Computed values

aqueous cleavage of the Si-O bond of Si(OSiH3)(OH)2-OSiH3 (a cluster model of SiO2) by water (helped by acetic acid), plus 3 explicit H2O, etchant conc. 1 M, proceeding associatively
functional: ωB97M-V/SMD//B3LYP-D4
remark: this method missed its lab check
gas-phase electronic energy term in the Gibbs free energy barrier ΔG‡ at 25 °C: -2.3 kJ mol⁻¹
continuum solvation contribution to the Gibbs energy of activation at 25 °C: 6.2 kJ mol⁻¹
ΔZPVE term in ΔG‡ (25 °C): 12.5 kJ mol⁻¹
thermal correction to ΔH‡ at 25 °C (ZPE not included): -5.7 kJ mol⁻¹
entropic contribution (−TΔS‡) to the Gibbs free energy of activation at 25 °C: 69.0 kJ mol⁻¹

aqueous cleavage of the Si-H bond of SiH(SiH3)2-H (a cluster model of silicon) by water (helped by F⁻), plus 3 explicit H2O, etchant conc. 1 M, proceeding associatively
functional: ωB97M-V/SMD//B3LYP-D4
remark: this method missed its lab check
gas-phase electronic energy term in the Gibbs free energy barrier ΔG‡ at 25 °C: 51.8 kJ mol⁻¹
continuum solvation contribution to the Gibbs energy of activation at 25 °C: 21.2 kJ mol⁻¹
ΔZPVE term in ΔG‡ (25 °C): -11.9 kJ mol⁻¹
thermal correction to ΔH‡ at 25 °C (ZPE not included): -2.6 kJ mol⁻¹
entropic contribution (−TΔS‡) to the Gibbs free energy of activation at 25 °C: 57.0 kJ mol⁻¹

cleavage of the Ge–Si bond by aqueous F⁻ in the Ge(SiH3)(OH)2-SiH3 cluster model of SiGe, plus 3 explicit H2O, etchant conc. 1 M, proceeding associatively
functional: ωB97M-V/SMD//B3LYP-D4
remark: this method missed its lab check; ωB97M-V's barriers for Ge and SiGe are far above those from measured etch rates
gas-phase electronic energy term in the Gibbs free energy barrier ΔG‡ at 25 °C: -36.1 kJ mol⁻¹
continuum solvation contribution to the Gibbs energy of activation at 25 °C: 107.0 kJ mol⁻¹
ΔZPVE term in ΔG‡ (25 °C): -4.1 kJ mol⁻¹
thermal correction to ΔH‡ at 25 °C (ZPE not included): -3.1 kJ mol⁻¹
entropic contribution (−TΔS‡) to the Gibbs free energy of activation at 25 °C: 60.8 kJ mol⁻¹

Si–Si backbond rupture by F⁻ in an aqueous medium at a Si(100) site modeled as SiF2-Si on an edge of a Si10 cage with H termination, plus 3 explicit H2O, etchant conc. 1 M, proceeding associatively
functional: ωB97M-V/SMD//B3LYP-D4
remark: this method missed its lab check
gas-phase electronic energy term in the Gibbs free energy barrier ΔG‡ at 25 °C: 47.5 kJ mol⁻¹
continuum solvation contribution to the Gibbs energy of activation at 25 °C: -2.3 kJ mol⁻¹
ΔZPVE term in ΔG‡ (25 °C): -2.6 kJ mol⁻¹
thermal correction to ΔH‡ at 25 °C (ZPE not included): -1.1 kJ mol⁻¹
entropic contribution (−TΔS‡) to the Gibbs free energy of activation at 25 °C: 0.8 kJ mol⁻¹

Si nitride Si-N bond cleavage by F⁻ (Si(NH2)3-NH2 cluster, water as solvent), plus 3 explicit H2O, etchant conc. 1 M, proceeding associatively
functional: ωB97M-V/SMD//B3LYP-D4
remark: this method missed its lab check; ωB97M-V's Si-N barriers are far below those from measured etch rates
gas-phase electronic energy term in the Gibbs free energy barrier ΔG‡ at 25 °C: -33.3 kJ mol⁻¹
continuum solvation contribution to the Gibbs energy of activation at 25 °C: 29.2 kJ mol⁻¹
ΔZPVE term in ΔG‡ (25 °C): 17.0 kJ mol⁻¹
thermal correction to ΔH‡ at 25 °C (ZPE not included): -6.9 kJ mol⁻¹
entropic contribution (−TΔS‡) to the Gibbs free energy of activation at 25 °C: 68.0 kJ mol⁻¹

Si–O bond cleavage in Si(OSiH3)3-OSiH3 (a cluster model of SiO2) by HF in aqueous solution, plus 3 explicit H2O, etchant conc. 1 M, proceeding associatively
functional: ωB97M-V/SMD//B3LYP-D4
remark: this method missed its lab check
gas-phase electronic energy term in the Gibbs free energy barrier ΔG‡ at 25 °C: 17.8 kJ mol⁻¹
continuum solvation contribution to the Gibbs energy of activation at 25 °C: -28.0 kJ mol⁻¹
ΔZPVE term in ΔG‡ (25 °C): 10.3 kJ mol⁻¹
thermal correction to ΔH‡ at 25 °C (ZPE not included): -4.7 kJ mol⁻¹
entropic contribution (−TΔS‡) to the Gibbs free energy of activation at 25 °C: 69.7 kJ mol⁻¹

the aqueous cleavage of the Si-O bond of Si(OSiH3)2(NH2)-OSiH3 (a cluster model of silicon oxynitride) by HF2⁻, 3 further explicit waters, etchant at 1 mol/L, associative path
functional: ωB97M-V/SMD//B3LYP-D4
remark: this method missed its lab check; probably overstates the barrier, as another protonated group would leave first
gas-phase electronic energy term in the Gibbs free energy barrier ΔG‡ at 25 °C: 50.8 kJ mol⁻¹
continuum solvation contribution to the Gibbs energy of activation at 25 °C: 23.2 kJ mol⁻¹
ΔZPVE term in ΔG‡ (25 °C): -2.9 kJ mol⁻¹
thermal correction to ΔH‡ at 25 °C (ZPE not included): -2.3 kJ mol⁻¹
entropic contribution (−TΔS‡) to the Gibbs free energy of activation at 25 °C: 5.0 kJ mol⁻¹

the aqueous cleavage of the Si-Si bond of Si(SiH3)2(OH)-SiH3 (a cluster model of silicon) by NH2O⁻, 3 further explicit waters, etchant at 1 mol/L, associative path
functional: ωB97M-V/SMD//B3LYP-D4
remark: this method missed its lab check
gas-phase electronic energy term in the Gibbs free energy barrier ΔG‡ at 25 °C: 31.5 kJ mol⁻¹
continuum solvation contribution to the Gibbs energy of activation at 25 °C: 10.9 kJ mol⁻¹
ΔZPVE term in ΔG‡ (25 °C): -7.0 kJ mol⁻¹
thermal correction to ΔH‡ at 25 °C (ZPE not included): 0.2 kJ mol⁻¹
entropic contribution (−TΔS‡) to the Gibbs free energy of activation at 25 °C: 0.6 kJ mol⁻¹

the aqueous cleavage of the Si-H bond of Si(SiH3)(NH2)(OH)-H (a cluster model of silicon with nitrogen) by HF, 3 further explicit waters, etchant at 1 mol/L, associative path
functional: ωB97M-V/SMD//B3LYP-D4
remark: this method missed its lab check; probably overstates the barrier, as another protonated group would leave first
gas-phase electronic energy term in the Gibbs free energy barrier ΔG‡ at 25 °C: 117.9 kJ mol⁻¹
continuum solvation contribution to the Gibbs energy of activation at 25 °C: -13.6 kJ mol⁻¹
ΔZPVE term in ΔG‡ (25 °C): -13.7 kJ mol⁻¹
thermal correction to ΔH‡ at 25 °C (ZPE not included): -4.9 kJ mol⁻¹
entropic contribution (−TΔS‡) to the Gibbs free energy of activation at 25 °C: 11.9 kJ mol⁻¹

Ga–O bond cleavage in Ga(OH)2(H2O)-OGa(OH)2(H2O) (Ga2O3 cluster model) by HF2⁻ and NH4⁺ in aqueous solution, microsolvated by 3 additional H2O, c(preassociated etchant) = 1 mol/L, entering ligand first adds to the metal center
functional: ωB97M-V/SMD//B3LYP-D4
remark: this method missed its lab check; the metal has fewer neighbors than in many solids, so may react far more easily than its film; the metal may hold too few waters; ωB97M-V's barriers on metals are below measured ones; forms with a further bridge, which can be much lower, were left out
gas-phase electronic energy term in the Gibbs free energy barrier ΔG‡ at 25 °C: 21.3 kJ mol⁻¹
continuum solvation contribution to the Gibbs energy of activation at 25 °C: 16.7 kJ mol⁻¹
ΔZPVE term in ΔG‡ (25 °C): -5.0 kJ mol⁻¹
thermal correction to ΔH‡ at 25 °C (ZPE not included): -0.3 kJ mol⁻¹
entropic contribution (−TΔS‡) to the Gibbs free energy of activation at 25 °C: -1.2 kJ mol⁻¹

the aqueous cleavage of the Si-Si bond of SiH-Si under the dimer of a nine-atom cage cut from Si(100) and capped with H (a cluster model of silicon) by F⁻, 3 further explicit waters, etchant at 1 mol/L, direct path with no adduct
functional: ωB97M-V/SMD//B3LYP-D4
remark: this method missed its lab check
gas-phase electronic energy term in the Gibbs free energy barrier ΔG‡ at 25 °C: 5.7 kJ mol⁻¹
continuum solvation contribution to the Gibbs energy of activation at 25 °C: 69.8 kJ mol⁻¹
ΔZPVE term in ΔG‡ (25 °C): -12.5 kJ mol⁻¹
thermal correction to ΔH‡ at 25 °C (ZPE not included): 1.0 kJ mol⁻¹
entropic contribution (−TΔS‡) to the Gibbs free energy of activation at 25 °C: 54.3 kJ mol⁻¹

the aqueous cleavage of the Ti-O bond of Ti(OH)3-OTi(OH)3 (a cluster model of TiO2) by Cl⁻, 3 further explicit waters, etchant at 1 mol/L, a path on which the metal first binds the new group
functional: ωB97M-V/SMD//B3LYP-D4
remark: this method missed its lab check; the metal has fewer neighbors than in many solids, so may react far more easily than its film; the metal may hold too few waters; ωB97M-V's barriers on metals are below measured ones; forms with a further bridge, which can be much lower, were left out
gas-phase electronic energy term in the Gibbs free energy barrier ΔG‡ at 25 °C: 73.4 kJ mol⁻¹
continuum solvation contribution to the Gibbs energy of activation at 25 °C: -19.1 kJ mol⁻¹
ΔZPVE term in ΔG‡ (25 °C): 0.4 kJ mol⁻¹
thermal correction to ΔH‡ at 25 °C (ZPE not included): -1.1 kJ mol⁻¹
entropic contribution (−TΔS‡) to the Gibbs free energy of activation at 25 °C: 3.1 kJ mol⁻¹

Si–Br bond-breaking reaction in water between HF and the SiH(SiH3)2–Br cluster model of halogen-etched Si, microsolvated by 3 additional H2O, c(etchant) = 1 mol/L, direct path without an adduct
functional: ωB97M-V/SMD//B3LYP-D4
remark: this method missed its lab check; rough, as its top isn't a saddle
gas-phase electronic energy term in the Gibbs free energy barrier ΔG‡ at 25 °C: -17.5 kJ mol⁻¹
continuum solvation contribution to the Gibbs energy of activation at 25 °C: -4.8 kJ mol⁻¹
ΔZPVE term in ΔG‡ (25 °C): 6.2 kJ mol⁻¹
thermal correction to ΔH‡ at 25 °C (ZPE not included): 3.7 kJ mol⁻¹
entropic contribution (−TΔS‡) to the Gibbs free energy of activation at 25 °C: 42.0 kJ mol⁻¹

HF-induced Si–O bond scission in Si(CH3)2(OH)–OH (low-k OSG cluster model) in water, plus 3 explicit H2O, etchant conc. 1 M, proceeding associatively
functional: ωB97M-V/SMD//B3LYP-D4
remark: this method missed its lab check
gas-phase electronic energy term in the Gibbs free energy barrier ΔG‡ at 25 °C: 65.1 kJ mol⁻¹
continuum solvation contribution to the Gibbs energy of activation at 25 °C: -31.4 kJ mol⁻¹
ΔZPVE term in ΔG‡ (25 °C): 2.6 kJ mol⁻¹
thermal correction to ΔH‡ at 25 °C (ZPE not included): -1.8 kJ mol⁻¹
entropic contribution (−TΔS‡) to the Gibbs free energy of activation at 25 °C: 52.5 kJ mol⁻¹

cleavage of the Ge–Si bond by aqueous HF2⁻ in the Ge(SiH3)(OH)2-SiH3 cluster model of SiGe, no further explicit waters, etchant at 1 mol/L, associative path
functional: ωB97M-V/SMD//B3LYP-D4
remark: this method missed its lab check; with so few waters the separated reactants lie too high, so the etchant seems too reactive; ωB97M-V's barriers for Ge and SiGe are far above those from measured etch rates
gas-phase electronic energy term in the Gibbs free energy barrier ΔG‡ at 25 °C: -40.6 kJ mol⁻¹
continuum solvation contribution to the Gibbs energy of activation at 25 °C: 119.4 kJ mol⁻¹
ΔZPVE term in ΔG‡ (25 °C): 1.2 kJ mol⁻¹
thermal correction to ΔH‡ at 25 °C (ZPE not included): 1.6 kJ mol⁻¹
entropic contribution (−TΔS‡) to the Gibbs free energy of activation at 25 °C: 34.3 kJ mol⁻¹

neutral Si–Ge bond hydrolysis in SiH(SiH3)2–GeH3 (SiGe cluster model) in water, in neat water with 3 additional explicit waters, direct route without adduct formation
functional: ωB97M-V/SMD//B3LYP-D4
remark: this method missed its lab check; ωB97M-V's barriers for Ge and SiGe are far above those from measured etch rates
gas-phase electronic energy term in the Gibbs free energy barrier ΔG‡ at 25 °C: 130.5 kJ mol⁻¹
continuum solvation contribution to the Gibbs energy of activation at 25 °C: -35.3 kJ mol⁻¹
ΔZPVE term in ΔG‡ (25 °C): -3.1 kJ mol⁻¹
thermal correction to ΔH‡ at 25 °C (ZPE not included): 1.2 kJ mol⁻¹
entropic contribution (−TΔS‡) to the Gibbs free energy of activation at 25 °C: 40.3 kJ mol⁻¹

cleavage of the In–P bond by aqueous HF2⁻ in the In(OH)2(H2O)-PH2 cluster model of InP, 3 extra explicit H2O, [etchant] = 1 M, incoming ligand coordinates to the metal first
functional: ωB97M-V/SMD//B3LYP-D4
remark: this method missed its lab check; the metal has fewer neighbors than in many solids, so may react far more easily than its film; the metal may hold too few waters; ωB97M-V's barriers on metals are below measured ones
gas-phase electronic energy term in the Gibbs free energy barrier ΔG‡ at 25 °C: 146.8 kJ mol⁻¹
continuum solvation contribution to the Gibbs energy of activation at 25 °C: -55.2 kJ mol⁻¹
ΔZPVE term in ΔG‡ (25 °C): -14.3 kJ mol⁻¹
thermal correction to ΔH‡ at 25 °C (ZPE not included): -1.3 kJ mol⁻¹
entropic contribution (−TΔS‡) to the Gibbs free energy of activation at 25 °C: 3.3 kJ mol⁻¹

cleavage of the Si–N bond in the silicon nitride model cluster Si(NH2)3-NH2 by aqueous OH⁻ in the presence of N(CH3)4⁺, 3 extra explicit H2O, [preassociated etchant] = 1 M, associative mechanism
functional: ωB97M-V/SMD//B3LYP-D4
remark: this method missed its lab check; ωB97M-V's Si-N barriers are far below those from measured etch rates
gas-phase electronic energy term in the Gibbs free energy barrier ΔG‡ at 25 °C: -21.0 kJ mol⁻¹
continuum solvation contribution to the Gibbs energy of activation at 25 °C: 26.4 kJ mol⁻¹
ΔZPVE term in ΔG‡ (25 °C): 9.5 kJ mol⁻¹
thermal correction to ΔH‡ at 25 °C (ZPE not included): -1.0 kJ mol⁻¹
entropic contribution (−TΔS‡) to the Gibbs free energy of activation at 25 °C: 51.9 kJ mol⁻¹

Ge–H bond oxidation in GeH(GeH3)2-H (Ge cluster model) by aqueous HO2⁻, single-step oxidation in 1 M etchant, 3 extra water molecules treated explicitly
functional: ωB97M-V/SMD//B3LYP-D4
remark: this method missed its lab check; B3LYP-D4 and ωB97M-V disagree, so the saddle may be misplaced; probably too high, as this functional overestimates saddles with a long O-O bond; ωB97M-V's barriers for Ge and SiGe are far above those from measured etch rates
gas-phase electronic energy term in the Gibbs free energy barrier ΔG‡ at 25 °C: 55.7 kJ mol⁻¹
continuum solvation contribution to the Gibbs energy of activation at 25 °C: 32.8 kJ mol⁻¹
ΔZPVE term in ΔG‡ (25 °C): -4.7 kJ mol⁻¹
thermal correction to ΔH‡ at 25 °C (ZPE not included): 3.0 kJ mol⁻¹
entropic contribution (−TΔS‡) to the Gibbs free energy of activation at 25 °C: 46.7 kJ mol⁻¹

hydrolysis of the Hf–N bond by liquid water in the Hf(OH)3-NH2 cluster model of an oxidized hafnium nitride surface, 3 extra explicit H2O, pure water, hydrolysis reaction
functional: ωB97M-V/SMD//B3LYP-D4
remark: this method missed its lab check; the metal has fewer neighbors than in many solids, so may react far more easily than its film; the metal may hold too few waters; ωB97M-V's barriers on metals are below measured ones
gas-phase electronic energy term in the Gibbs free energy barrier ΔG‡ at 25 °C: 22.5 kJ mol⁻¹
continuum solvation contribution to the Gibbs energy of activation at 25 °C: 29.6 kJ mol⁻¹
ΔZPVE term in ΔG‡ (25 °C): 1.7 kJ mol⁻¹
thermal correction to ΔH‡ at 25 °C (ZPE not included): -2.8 kJ mol⁻¹
entropic contribution (−TΔS‡) to the Gibbs free energy of activation at 25 °C: 4.6 kJ mol⁻¹

SiH(SiH3)2-H + NH3 (Si-H cleavage in water, Si cluster model), microsolvated by 3 additional H2O, c(etchant) = 1 mol/L, direct path without an adduct
functional: ωB97M-V/SMD//B3LYP-D4
remark: this method missed its lab check; rough, as its top isn't a saddle
gas-phase electronic energy term in the Gibbs free energy barrier ΔG‡ at 25 °C: 123.3 kJ mol⁻¹
continuum solvation contribution to the Gibbs energy of activation at 25 °C: -17.1 kJ mol⁻¹
ΔZPVE term in ΔG‡ (25 °C): 0.8 kJ mol⁻¹
thermal correction to ΔH‡ at 25 °C (ZPE not included): -4.3 kJ mol⁻¹
entropic contribution (−TΔS‡) to the Gibbs free energy of activation at 25 °C: 60.6 kJ mol⁻¹

aqueous cleavage of the Si-O bond of Si(OH)-O at a bridgehead of the cage Si(OSiH2O)3SiH (a cluster model of SiO2) by F⁻, plus 3 explicit H2O, etchant conc. 1 M, proceeding associatively
functional: ωB97M-V/SMD//B3LYP-D4
remark: this method missed its lab check
gas-phase electronic energy term in the Gibbs free energy barrier ΔG‡ at 25 °C: -117.3 kJ mol⁻¹
continuum solvation contribution to the Gibbs energy of activation at 25 °C: 93.6 kJ mol⁻¹
ΔZPVE term in ΔG‡ (25 °C): 14.4 kJ mol⁻¹
thermal correction to ΔH‡ at 25 °C (ZPE not included): -5.7 kJ mol⁻¹
entropic contribution (−TΔS‡) to the Gibbs free energy of activation at 25 °C: 70.9 kJ mol⁻¹

NH3-assisted hydrolysis of the In–P bond in the InP cluster model In(OH)2(H2O)-PH2 in aqueous solution, explicit solvation by 3 extra waters, 1 molar etchant, hydrolytic mechanism
functional: ωB97M-V/SMD//B3LYP-D4
remark: this method missed its lab check; the metal has fewer neighbors than in many solids, so may react far more easily than its film; the metal may hold too few waters; ωB97M-V's barriers on metals are below measured ones
gas-phase electronic energy term in the Gibbs free energy barrier ΔG‡ at 25 °C: 115.3 kJ mol⁻¹
continuum solvation contribution to the Gibbs energy of activation at 25 °C: 9.8 kJ mol⁻¹
ΔZPVE term in ΔG‡ (25 °C): -19.4 kJ mol⁻¹
thermal correction to ΔH‡ at 25 °C (ZPE not included): -0.1 kJ mol⁻¹
entropic contribution (−TΔS‡) to the Gibbs free energy of activation at 25 °C: 1.6 kJ mol⁻¹

Sc-O bond breaking by HF(aq) plus H3O⁺(aq) in Sc2O3 modeled as a ScF2(H2O)-OSc(OH)2(H2O) cluster, microsolvated by 3 additional H2O, c(preassociated etchant) = 1 mol/L, entering ligand first adds to the metal center
functional: ωB97M-V/SMD//B3LYP-D4
remark: this method missed its lab check; the metal has fewer neighbors than in many solids, so may react far more easily than its film; the metal may hold too few waters; ωB97M-V's barriers on metals are below measured ones; forms with a further bridge, which can be much lower, were left out
gas-phase electronic energy term in the Gibbs free energy barrier ΔG‡ at 25 °C: 112.9 kJ mol⁻¹
continuum solvation contribution to the Gibbs energy of activation at 25 °C: -55.7 kJ mol⁻¹
ΔZPVE term in ΔG‡ (25 °C): -5.6 kJ mol⁻¹
thermal correction to ΔH‡ at 25 °C (ZPE not included): -1.5 kJ mol⁻¹
entropic contribution (−TΔS‡) to the Gibbs free energy of activation at 25 °C: 0.7 kJ mol⁻¹

aqueous cleavage of the Si-P bond of SiH2(OH)-PH2 (a cluster model of phosphorus-doped silicon) by water, associative reaction in pure water with 3 more waters included explicitly
functional: ωB97M-V/SMD//B3LYP-D4
remark: this method missed its lab check
gas-phase electronic energy term in the Gibbs free energy barrier ΔG‡ at 25 °C: 110.1 kJ mol⁻¹
continuum solvation contribution to the Gibbs energy of activation at 25 °C: -44.0 kJ mol⁻¹
ΔZPVE term in ΔG‡ (25 °C): -6.4 kJ mol⁻¹
thermal correction to ΔH‡ at 25 °C (ZPE not included): -0.5 kJ mol⁻¹
entropic contribution (−TΔS‡) to the Gibbs free energy of activation at 25 °C: 39.9 kJ mol⁻¹

the aqueous cleavage of the Ga-N bond of Ga(OH)2(H2O)-NHGa(OH)2(H2O) (a cluster model of GaN) by H2PO4⁻, 3 further explicit waters, etchant at 1 mol/L, a path on which the metal first binds the new group
functional: ωB97M-V/SMD//B3LYP-D4
remark: this method missed its lab check; the metal has fewer neighbors than in many solids, so may react far more easily than its film; the metal may hold too few waters; ωB97M-V's barriers on metals are below measured ones; forms with a further bridge, which can be much lower, were left out
gas-phase electronic energy term in the Gibbs free energy barrier ΔG‡ at 25 °C: -38.2 kJ mol⁻¹
continuum solvation contribution to the Gibbs energy of activation at 25 °C: 89.7 kJ mol⁻¹
ΔZPVE term in ΔG‡ (25 °C): -1.1 kJ mol⁻¹
thermal correction to ΔH‡ at 25 °C (ZPE not included): -3.5 kJ mol⁻¹
entropic contribution (−TΔS‡) to the Gibbs free energy of activation at 25 °C: 10.0 kJ mol⁻¹

Ge–O bond cleavage in Ge(OH)3-OGe(OH)3 (a cluster model of GeO2) by NH3 in aqueous solution, plus 3 explicit H2O, etchant conc. 1 M, proceeding associatively
functional: ωB97M-V/SMD//B3LYP-D4
remark: this method missed its lab check
gas-phase electronic energy term in the Gibbs free energy barrier ΔG‡ at 25 °C: -75.1 kJ mol⁻¹
continuum solvation contribution to the Gibbs energy of activation at 25 °C: 46.8 kJ mol⁻¹
ΔZPVE term in ΔG‡ (25 °C): 14.5 kJ mol⁻¹
thermal correction to ΔH‡ at 25 °C (ZPE not included): -11.1 kJ mol⁻¹
entropic contribution (−TΔS‡) to the Gibbs free energy of activation at 25 °C: 81.2 kJ mol⁻¹

hydrolytic Si–N scission mediated by aqueous NH3 in a Si(OH)3-NHSiH3 cluster representing silicon nitride, plus 3 explicit H2O, etchant conc. 1 M, proceeding associatively
functional: ωB97M-V/SMD//B3LYP-D4
remark: this method missed its lab check; ωB97M-V's Si-N barriers are far below those from measured etch rates
gas-phase electronic energy term in the Gibbs free energy barrier ΔG‡ at 25 °C: -11.1 kJ mol⁻¹
continuum solvation contribution to the Gibbs energy of activation at 25 °C: 0.1 kJ mol⁻¹
ΔZPVE term in ΔG‡ (25 °C): 10.4 kJ mol⁻¹
thermal correction to ΔH‡ at 25 °C (ZPE not included): -4.9 kJ mol⁻¹
entropic contribution (−TΔS‡) to the Gibbs free energy of activation at 25 °C: 64.6 kJ mol⁻¹

cleavage of the W–O bond by aqueous F⁻ in the WO2(OH)-OWO2OH cluster model of WO3, 3 extra explicit H2O, [etchant] = 1 M, incoming ligand coordinates to the metal first
functional: ωB97M-V/SMD//B3LYP-D4
remark: this method missed its lab check; the metal has fewer neighbors than in many solids, so may react far more easily than its film; the metal may hold too few waters; ωB97M-V's barriers on metals are below measured ones; forms with a further bridge, which can be much lower, were left out
gas-phase electronic energy term in the Gibbs free energy barrier ΔG‡ at 25 °C: 49.1 kJ mol⁻¹
continuum solvation contribution to the Gibbs energy of activation at 25 °C: -5.8 kJ mol⁻¹
ΔZPVE term in ΔG‡ (25 °C): -4.4 kJ mol⁻¹
thermal correction to ΔH‡ at 25 °C (ZPE not included): -1.3 kJ mol⁻¹
entropic contribution (−TΔS‡) to the Gibbs free energy of activation at 25 °C: 1.3 kJ mol⁻¹

cleavage of the Si–O bond by aqueous HF2⁻ in the Si(OH)3-OSi(OH)F2 cluster model of SiO2, plus 3 explicit H2O, etchant conc. 1 M, proceeding associatively
functional: ωB97M-V/SMD//B3LYP-D4
remark: this method missed its lab check
gas-phase electronic energy term in the Gibbs free energy barrier ΔG‡ at 25 °C: -142.2 kJ mol⁻¹
continuum solvation contribution to the Gibbs energy of activation at 25 °C: 97.1 kJ mol⁻¹
ΔZPVE term in ΔG‡ (25 °C): 14.3 kJ mol⁻¹
thermal correction to ΔH‡ at 25 °C (ZPE not included): -5.3 kJ mol⁻¹
entropic contribution (−TΔS‡) to the Gibbs free energy of activation at 25 °C: 65.6 kJ mol⁻¹

the aqueous cleavage of the Ge-O bond of GeH(GeH3)2-OH (a cluster model of germanium) by HF2⁻, 3 further explicit waters, etchant at 1 mol/L, associative path
functional: ωB97M-V/SMD//B3LYP-D4
remark: this method missed its lab check
gas-phase electronic energy term in the Gibbs free energy barrier ΔG‡ at 25 °C: -20.3 kJ mol⁻¹
continuum solvation contribution to the Gibbs energy of activation at 25 °C: 17.5 kJ mol⁻¹
ΔZPVE term in ΔG‡ (25 °C): -2.3 kJ mol⁻¹
thermal correction to ΔH‡ at 25 °C (ZPE not included): 0.3 kJ mol⁻¹
entropic contribution (−TΔS‡) to the Gibbs free energy of activation at 25 °C: 54.0 kJ mol⁻¹

aqueous cleavage of the Si-O bond of Si(OPO(OH)2)(OSiH3)2-OSiH3 (a cluster model of SiO2) by water (helped by H3PO4), plus 3 explicit H2O, etchant conc. 1 M, proceeding associatively
functional: ωB97M-V/SMD//B3LYP-D4
remark: this method missed its lab check
gas-phase electronic energy term in the Gibbs free energy barrier ΔG‡ at 25 °C: -9.3 kJ mol⁻¹
continuum solvation contribution to the Gibbs energy of activation at 25 °C: 56.2 kJ mol⁻¹
ΔZPVE term in ΔG‡ (25 °C): -10.4 kJ mol⁻¹
thermal correction to ΔH‡ at 25 °C (ZPE not included): -4.2 kJ mol⁻¹
entropic contribution (−TΔS‡) to the Gibbs free energy of activation at 25 °C: 11.7 kJ mol⁻¹